Calculated properties

## amorphous Hf94Ta6 oxide
DFT-r2SCAN results
remark: a learned potential made the glass
static dielectric constant: 20.0

## hafnium zirconium oxynitride glass (Zr/(Hf+Zr) = 0.46, N/(N+O) = 0.33)
r2SCAN+rVV10 results
remark: a learned potential made the glass
density: 7.814 g/cm³
Young's modulus: 156 GPa
mean coordination of the cations: 6.03
mean bond length: 2.134 Å
formation energy: -2.99 eV/atom